crystal & symmetry & case & functional & remark & result & lab value \\
\hline
L12 PtNi$_{3}$ & - & - & DFT (PBEsol) & - & DOS near E$_{F}$ (about ±0.2 eV) 1.627 states/eV per atom; DOS spin polarization near E$_{F}$ -64.64 %; VRH shear modulus G 102.4 GPa; Young's modulus (Voigt–Reuss–Hill average) 268.4 GPa; second-order elastic constant C$_{11}$ 319.9 GPa; second-order elastic constant C$_{12}$ 194.3 GPa & - \\
GeSi$_{2}$ & C2/m, No. 12 & under uniaxial strain of +3.6% in the [100] direction & DFT-LDA & without LO-TO splitting & highest-frequency Γ mode without LO–TO splitting 486 1/cm & - \\
HfZrSi2O8 & Pm & - & DFT (PBE) & - & average Si-site bond length (6 nearest neighbors) 1.864 Å & - \\
FeInLi$_{2}$S$_{4}$ & F222, No. 22 & - & DFT (PBE) & - & E$_{f}$ -0.70 eV per atom & - \\
CuO & P4$_{2}$/mmc, No. 131 & - & AM05 & - & DOS near E$_{F}$ (about ±0.2 eV) 0.548 states/eV per atom; mean magnitude of the group velocity on the Fermi surface 3.029 10⁵ m/s & - \\
BiSbSeTe$_{2}$ & Imm2, No. 44 & - & DFT (PBE) & - & lattice parameter along the a axis 4.444 Å; cell parameter along the b axis 6.288 Å; lattice constant c 22.48 Å; ρ$_{calc}$ 7.031 g/cc; mean nearest-neighbour (NN) spacing 3.067 Å; minimum distance from Sb to its nearest neighbors 2.930 Å & - \\
WSiC$_{2}$ & P6$_{3}$mc, No. 186 & under uniaxial strain of -1.5% in the [0001] direction & LAK & - & DOS near E$_{F}$ (about ±0.2 eV) 0.427 states/eV per atom & - \\
ordered Zr$_{0.5}$Ti$_{0.5}$Ge & Pmmn, No. 59 & - & DFT (PBEsol) & - & average volume per atom 17.2 Å^3/atom & - \\
rock-salt SrS & Fm$\bar{3}$m, No. 225 & under 3 GPa pressure & PBE+D3 & - & calculated E$_{g}$^dir 3.214 eV & SrS (NaCl structure, Fm-3m) at ambient pressure: smallest direct gap 4.83 eV (2 K, at X) \\
FeSe & Fm$\bar{3}$m, No. 225 & - & rev-vdW-DF2 & not the ground state & E$_{f}$ 0.09 eV per atom & FeSe (phase not stated): formation enthalpy -16.5 kcal/mol (298 K, precipitated) \\
LaAl2BiO6 & R32 & - & DFT (PBEsol) & - & ρ$_{calc}$ 7.681 g/cc; mean nearest-neighbour (NN) spacing 2.007 Å; lattice parameter along the a axis 5.356 Å; lattice constant c 13.00 Å; average Al-site bond length (6 nearest neighbors) 1.906 Å & - \\
Ga$_{2}$Cu$_{4}$Zr$_{3}$ & P$\bar{6}$2m, No. 189 & - & DFT (PBEsol) & - & E$_{f}$ -0.39 eV per atom & - \\
Ni$_{20}$Pr$_{3}$Ge$_{6}$ & Fm$\bar{3}$m, No. 225 & - & DFT (PBE) & - & E$_{f}$ -0.25 eV per atom & - \\
In2AlN3 & Immm & on the lattice of Sc2AlN3 & r2SCAN meta-GGA & - & calculated E$_{g}$ 2.04 eV & - \\
PdCo$_{4}$Fe$_{5}$ & P4/mmm, No. 123 & - & DFT (PBE) & - & average volume per atom 12.0 Å^3/atom & - \\
ordered CdSe$_{0.375}$Te$_{0.625}$ & Pm, No. 6 & under uniaxial strain of -2.4% in the [010] direction & DFT-LDA & - & average volume per atom 30.6 Å^3/atom & - \\